Task: estimate the r2SCAN+U result for graftonite-type Mn₃(PO₄)₂.
Answer: other spins edge below the valence band top 0.24 eV and other spins edge above the conduction band bottom 0.35 eV

Task: estimate the r²SCAN result for AgMg₅Se₆ [C2/m, No. 12].
Answer: mean Bader charge (Ag) 0.47 e, mean Bader charge (Mg) 1.68 e and mean Bader charge (Se) -1.48 e

Q: What does r²SCAN give for Mg₂RhIr₅B₂ [P4/mbm, No. 127]?
A: The mean spins with what they induce (Rh) is 0.98 μB.

Q: What does r²SCAN give for Y₃MgPt₁₂ [P4/mmm, No. 123]?
A: The shear modulus is 74.6 GPa, the Young's modulus is 198 GPa, the Poisson ratio is 0.33, the density is 16.4 g/cm³, the hydrostatic bulk modulus is 190 GPa and the universal anisotropy index is 0.26.